Simulation summary

At the rev-vdW-DF2//r²SCAN+rVV10 level, the etch step (*O)SiF3 + NH3(g) → *OH + SiF3(NH2)(g) (NH3 breaking the last Si-O back bond; once the site has reacted with 1 HF) on α-quartz SiO$_{2}$(0001) surface with 9.7 geminal OH groups per nm² (1.44 nm² surface cell) (remark: r2SCAN+rVV10 missed its lab check on barriers; a higher saddle may lie on the way) shows an E$_{a}$ (from the adsorbed state) of 1.21 eV, a ΔE$_{TS}$ vs. isolated reactants of 0.44 eV and an energy barrier for the reverse reaction, starting from an intermediate of 0.67 eV.

At the RPBE//r²SCAN+rVV10 level, the reaction Ge2H6(g) → Ge2H5* + H* (dissociative adsorption) at neighbouring atoms of two dimers in one row (bare Si and bare Si) on clean Si(001)-2×1 (2.36 nm² cell) (remark: r2SCAN+rVV10 missed its lab check on barriers) shows an E$_{a}$ from the adsorbed state of 0.14 eV, an energy of the transition state above the separated reactants of 0.20 eV, a reverse barrier of 1.82 eV and an overall energy barrier (largest rise from any state to a later one) of 0.20 eV.